Q: What does DFT (r2SCAN) give for tetragonal LaPtSi (#109) (-1.5% biaxial strain in the (001) plane)?
A: The mean atomic volume is 21.9 A^3/atom.